## ruthenium metal (space group P63/mmc), uniaxial tension along [2-1-10] superimposed on a constant hydrostatic pressure of 8 GPa, other stress components relaxed, stress and strain relative to the hydrostatic state
r²SCAN results
transverse strain (along [0001], at 13.8% tensile strain): -3.3 %
transverse strain (along [0001], at 15% tensile strain): -3.8 %

## β-Si3N4(0001) terminated with 6.0 NH2 and 6.0 NH groups per nm², reaction N-SiCl3* + N2H4 → N-SiCl2(NHNH2)* + HCl (co-reactant's ligand exchange; following N-H* + SiCl4 → N-SiCl3* + HCl; the grafted Si is bonded to one NH of the surface), cell cross-section 1.50 nm² parallel to the surface
ωB97M-V//r2SCAN+rVV10 with a CCSD(T) cluster correction results
remark: r2SCAN+rVV10 missed its lab check on barriers
activation barrier (from the adsorbed state): 0.77 eV
transition-state energy (relative to the separated reactants): 0.17 eV

## gas-phase ligand exchange Cu(iPr-amd) + SiH2Cl2 → CuCl + SiH2ClN(C(CH3)(NCH(CH3)2))(CH(CH3)2), iPr-amd: N,N'-diisopropylacetamidinate
transition-state theory with Eckart tunneling on PBE0-D3(BJ)//ωB97X-D3(BJ) results
remark: not checked against measurements; a lower saddle may exist; overstated, as the saddle lies below the reactants; the pair may be trapped as a complex
log10 of the rate constant in cm³ molecule⁻¹ s⁻¹ (100 °C, high-pressure limit): -9.8
log10 of the rate constant in cm³ molecule⁻¹ s⁻¹ (200 °C, high-pressure limit): -11.0
log10 of the rate constant in cm³ molecule⁻¹ s⁻¹ (300 °C, high-pressure limit): -11.8
log10 of the rate constant in cm³ molecule⁻¹ s⁻¹ (400 °C, high-pressure limit): -12.5

## amorphous In-Ga-Zn-O (In:Ga:Zn = 1:1:2), O atom (neighbours Zn at 2.00 Å (which has 5 O), Zn at 2.05 Å (4 O), In at 2.10 Å (5 O), In at 2.12 Å (5 O); H at 2.23 Å; 2.23 Å from the defect) at interstitial H (charge -1; as H on metal; nearest metals Ga at 1.6 Å, Zn at 1.9 Å, Zn at 2.3 Å, In at 3.0 Å and Zn at 3.2 Å)
r²SCAN results
remark: such values missed their lab check; a learned potential made the glass; usually not the lowest form at this charge; includes a lasting rearrangement of the glass
quadrupole coupling C_Q of ¹⁷O: 3.18 MHz
field-gradient asymmetry η: 0.32

## amorphous InGaZnO4 generated with a cooling rate of 3 K/ps, O atom (bonded to 1 In, 1 Ga and 1 Zn at 1.84 to 2.13 Å), undefected host, quenched structure no. 4
HSE06 on r2SCAN geometries results
remark: such values missed their lab check; a learned potential made the glass; the sign means little, as η is near 1
quadrupole coupling C_Q of ¹⁷O: 4.54 MHz

## the reaction Ta(N(CH3)2)4* → Ta(N(CH3)2)3* + N(CH3)2* on N-terminated ε-TaN(10-11)
r2SCAN+rVV10//rev-vdW-DF2 results
remark: this method puts whole depositions too far uphill
reaction energy (each species adsorbed separately): -1.59 eV

## model native oxide of Cu: Cu2O(100), bridging OH coverage 5.6 per nm², reaction O-H* + HfCpCl3 → O-Hf(C5H5)Cl2* + HCl (HfCpCl3 = trichloro(cyclopentadienyl)hafnium), cell footprint 1.43 nm²
r2SCAN+rVV10 results
length of the new Hf-O bond in the product: 1.91 Å

## reaction MoO2(acac)2(g) + 4/3 AlH3(N(CH3)3)(g) → Mo(s) + 4/3 AlH2(acac)(g) + 4/3 N(CH3)3(g) + 10/3 CO(g) + 3 H2(g), acac: acetylacetonate
RPBE//rev-vdW-DF2 results
remark: this method missed its lab check, putting depositions too far uphill
electronic reaction energy: 3.43 eV
reaction free energy with each gas at 1 bar (200 °C): -1.91 eV
reaction free energy with each gas at 1 bar (300 °C): -2.85 eV
reaction free energy with each gas at 1 bar (400 °C): -3.80 eV

## amorphous ZrO2 network, one Kr atom, bottleneck geometry for a single cell: centre to nearest atom of the empty glass 1.68 Å, ring composition 5 Zr and 5 O, shortest guest–glass separation Kr···O 2.55 Å
rev-vdW-DF2 on r2SCAN+rVV10 geometries results
remark: not checked against measurements; a learned potential made the glass; bonds of the glass change; a lower path may be missing
barrier to permeation (highest point of the easiest path through the glass, relative to the free gas): 6.44 eV
barrier to diffusion (highest point of the easiest path through the glass, relative to the lowest site): 3.93 eV

## vacant O site at the 180° domain wall lying in the (010) plane of the polar o-phase (Pca2₁) of HfO2, with the tetragonal pattern kept and the polar layers in register, at -1% biaxial strain across the polar axis, charge +2, defect at (0.25, 0.25, 0.25) of the non-polar parent's cell, 4-fold O site, one defect per 53 Å² of wall
r2SCAN+rVV10 results
remark: not checked against measurements; the wall slides freely from some places; the wall is held partway through a step, so it depends on the defects' spacing; uncorrected for its images' field, which can attract the wall
binding energy to the wall (positive if they attract): 0.891 eV

## SiOCH model surface of methylated a-SiO2 (2.8 Si-CH3/nm², 1.4 OH/nm²), reaction O-H* + AlMe2(OiPr) → O-AlMe2* + iPrOH (AlMe2(OiPr) = isopropoxodimethylaluminium), surface cell area 1.45 nm², p = 10 Pa
transition-state theory on optB88-vdW//r2SCAN+rVV10 results
remark: r2SCAN+rVV10 missed its lab check on sticking probabilities; an upper limit; no saddle was found; one patch of a glass that a learned potential made; the slab may have a lower form
log10 of the reaction probability per collision (250 °C): 0.0

## single H adatom on bare rutile TiO2(110)
r2SCAN+rVV10 results
remark: may depend on the cell and k-mesh; depends on the slab's thickness
distance to the nearest O atom (at its lowest site): 0.96 Å
height above the clean surface's outermost atom (at its lowest site): 0.98 Å
Bader charge (at its lowest site): 0.61 e
magnitude of its Hirshfeld spin moment (at its lowest site): 0.00 μB

## diamond (carbon), vacancy (VC), charge -1, spin 3/2, about Td symmetry, nucleus: C with 3 C at 1.50 Å, with the most spin, mean of 4 alike
PBEsol on HSE06 geometries results
isotropic ¹³C hyperfine coupling a: 79.5 MHz
axial ¹³C hyperfine coupling b (A∥ = a + 2b): 19.3 MHz
net spin on the atom (in its Voronoi cell): 0.550 electrons

## copper dialuminide (space group I4/mcm), interstitial nitrogen diffusion, fastest diffusion direction [001], 1 bar N2, dilute limit assumed, compound formation neglected
RPBE + harmonic transition-state theory on rescaled r2SCAN geometries and vibrations results
remark: not checked against measurements; beyond the dilute limit, so only a formal value
log10 of the permeability in atoms/(m s) (100 °C): 8.5
log10 of the permeability in atoms/(m s) (400 °C): 12.8
log10 of the permeability in atoms/(m s) (800 °C): 14.8

## the gas-phase dissociative ionization e⁻ + CF3CH2CH3 → CF3CH2CH2⁺ + H + 2 e⁻, parent molecule: 1,1,1-trifluoropropane
PBE0-D3(BJ)//ωB97X-D3(BJ) results
thermochemical threshold energy at 0 K: 13.00 eV

## polar Pca2₁ phase of HfO2 with 18.8 cat.% Nd and compensating vacancies on 4.69% of O sites, no applied stress, random alloy modelled by one Hf26Nd6O61 SQS, single-domain, axis convention: 1 the longest axis, 3 parallel to P on the fluorite-referenced branch
r²SCAN results
remark: not checked against measurements; the polar phase is strongly distorted
elastic constant C44: 75 GPa
elastic constant C55: 67 GPa
elastic constant C66: 88 GPa